Computed values

Formula  Space group  Case  Functional  Remark  Result
trigonal yttrium titanium cadmium silicide YTiCdSi₂  #156  -  r2SCAN  -  density of states within about 0.4 eV of the Fermi level 0.490 states/eV per atom
NiTeSe  P3m1  neutral Se vacancy, 27-atom cell  optB88-vdW  -  density of states within about 0.4 eV of the Fermi level 0.517 states/eV per atom
monoclinic Hf₄Zr₆AlVN₁₂  #5  -  r2SCAN  -  density of states within about 0.4 eV of the Fermi level 0.292 states/eV per atom; spin polarisation near the Fermi level 14.64 %; largest spin moment on one atom 1.716 μB
orthorhombic ordered W₀.₇₅Mo₀.₂₅Si₂  #65  -  PBEsol  -  density of states within about 0.4 eV of the Fermi level 0.126 states/eV per atom
TiNb3Al2C2  P3m1  neutral Nb vacancy (site 2 of 3), 32-atom cell  r2SCAN  -  density of states within about 0.4 eV of the Fermi level 0.314 states/eV per atom
monoclinic hafnium molybdenum sulfide HfMoS₄  #8  -  r2SCAN+rVV10  doubtful  density of states within about 0.4 eV of the Fermi level 0.138 states/eV per atom
tetragonal ruthenium iridium silicide RuIrSi₂  #123  indium incorporated on the iridium sublattice, site fraction 1/8  r2SCAN  doubtful: the cell's symmetry or starting geometry may have kept it from a lower structure  density of states within about 0.4 eV of the Fermi level 0.622 states/eV per atom
orthorhombic cobalt nickel boride CoNiB  #46  manganese incorporated on the cobalt sublattice, Mn doping level: 12.5%  r2SCAN  -  density of states within about 0.4 eV of the Fermi level 0.670 states/eV per atom; spin polarisation near the Fermi level -50.58 %; net spin moment of the cell 14.57 μB; largest spin moment on one atom 3.071 μB
HfZrNb2O8  P422  neutral Hf-on-Nb antisite, 24-atom cell  AM05  doubtful  density of states within about 0.4 eV of the Fermi level 0.441 states/eV per atom
orthorhombic ordered Sn₀.₁₂₅Ge₀.₈₇₅  #38  neutral germanium vacancy (site 3 of 5), 32 atoms per supercell  PBE  -  density of states within about 0.4 eV of the Fermi level 0.185 states/eV per atom
trigonal C₂As₂Te  #164  iodine incorporated on the tellurium sublattice, site fraction 1/7  LDA  -  density of states within about 0.4 eV of the Fermi level 0.247 states/eV per atom
rhombohedral Hf₂Zr₂CN₃  #160  sulfur incorporated on the nitrogen sublattice (next to 6 Zr), site fraction 1/12  PBEsol  -  density of states within about 0.4 eV of the Fermi level 0.266 states/eV per atom
trigonal GeSSe  #164  indium incorporated on the germanium sublattice (next to 6 Se), In doping level: 12.5%  PBE+D3(BJ)  -  density of states within about 0.4 eV of the Fermi level 0.246 states/eV per atom
rhombohedral InGaPSb  #160  -  r2SCAN+SOC  -  density of states within about 0.4 eV of the Fermi level 0.119 states/eV per atom
monoclinic Cu-Al compound CuAl₃  #12  boron incorporated on the aluminum sublattice (next to 9 Al and 3 Cu), site fraction 1/27  PBEsol  -  density of states within about 0.4 eV of the Fermi level 0.361 states/eV per atom
hexagonal tungsten aluminum carbide W₃AlC₂  #194  -  r2SCAN  -  density of states within about 0.4 eV of the Fermi level 0.610 states/eV per atom